Compound, Case, Method, Remark, Quadrupole coupling C_Q of ¹¹⁵In [MHz]
low-density a-InGaZnO4 (ρ = 5.24 g/cm³), "In atom (bonded to 5 O; 3.81 Å from the defect) at an O vacancy holding two H (charge +2; as one H on metal and a hydroxyl; the missing O was bonded to 2 In and 1 Ga; nearest metals Ga at 1.8 Å, In at 2.3 Å, In at 2.4 Å, Ga at 3.2 Å and In at 3.4 Å)", LAK on r2SCAN geometries, "such values missed their lab check, which had only other elements; a learned potential made the glass", 224